First-principles data

HSE06 gives the $\mathrm{Sn_{i}}^{×}$ defect in NiAu$_4$Cu$_3$Sn$_4$ [#47] (24-site supercell) an electronic DOS in a window of about ±0.4 eV centered on the Fermi energy of 0.295 states/eV per atom.
HISS gives a (11$\bar{2}$0) slab of La$_3$ZnIn$_2$ [#164] (slab thickness = 8.1 Å) (remark: doubtful: it includes the strain energy of another functional's geometry) a surface energy σ of 0.88 J m-2.
r2SCAN predicts that ScHf2Ga9 [P4/mmm] has a unit-cell parameter a of 4.073 Å and a unit cell dimension c of 12.15 Å.
HSE06 predicts that the $\mathrm{Se_{Te}}$ defect (next to 2 Hg and 2 Zn) in CdHgZn$_2$Te$_4$ [#115] (dopant: Se, 25%) has a calculated widest DOS gap near the Fermi level E$_F$ of 1.150 eV and a calculated HOMO-LUMO energy gap ΔE$_{HL}$ of 1.150 eV.
HSE06 predicts that the $\mathrm{v_{N}}^{×}$ defect in Ca$_3$FeN$_3$ [#176] (28-site supercell) has an electronic DOS in a window of about ±0.4 eV centered on the Fermi energy of 0.140 states/eV per atom, a spin polarisation near the Fermi level of -7.54 %, a net spin magnetization integrated over the cell of 0.317 Bohr magnetons and a highest spin magnetic moment among all atomic sites of 2.866 Bohr magnetons.
PBEsol predicts that the (100) surface of BaAg2BSe4 [I-42m] (17.0 Å film) has a surface energy σ of 0.42 J m-2.
LDA predicts that W substituting for Ta in K3ScTa2O9 [P-3m1] (25% W) has an electronic DOS in a window of about ±0.4 eV centered on the Fermi energy of 0.459 states/eV per atom.
r2SCAN predicts that a thin (001)-oriented layer of CaInF$_6$ (≈13 Å thick, F → Br substitution at the outermost F sites) has an electronic DOS in a window of about ±0.2 eV centered on the Fermi energy of 1.976 states/eV per atom.
MS0 gives Ir substituting for Pt in PtMn [P4/mmm] (1 in 16) (remark: doubtful: the run may have ended in a false, metastable or unconverged electronic or spin state) an electronic DOS in a window of about ±0.4 eV centered on the Fermi energy of 0.516 states/eV per atom and a highest spin magnetic moment among all atomic sites of 3.851 Bohr magnetons.
LDA predicts that Hf$_2$Ge [#140] has an electronic DOS in a window of about ±0.4 eV centered on the Fermi energy of 0.452 states/eV per atom.
rev-vdW-DF2 predicts that a (110) slab of Sr$_2$Ir [#225] (slab thickness = 7.6 Å) (remark: doubtful: it includes the strain energy of another functional's geometry) has a surface energy σ of 0.77 J m-2.
r2SCAN predicts that a (10$\bar{1}$0) slab of ScIn$_2$N$_3$ [#164] (slab thickness = 11.3 Å) has an E$_{vac}$ − E$_F$ of 5.13 eV.
r2SCAN+rVV10 predicts that Ag substituting for Au in HfAuIn [P-6m2] (1 in 12) has a substitution energy E$_{sub}$ of 0.67 eV.
PBEsol predicts that the $\mathrm{N_{P}}$ defect in Na$_2$PSe$_3$ [#64] (1 in every 4 substituted) has a substitution energy E$_{sub}$ of 2.94 eV.
r2SCAN predicts that AgGaSeSO$_8$ [#8] has an average volume per atom of 12.8 Å^3/atom.
PBEsol gives LaPd4Ga [Cmmm] an incompressibility of 141 GPa.